crystal & space group & theory & E$_{form}$ [eV/atom] \\
\hline
calcium magnesium fluoride CaMg$_{2}$F$_{6}$ & P-31m, #162 & r2SCAN meta-GGA & -3.95 \\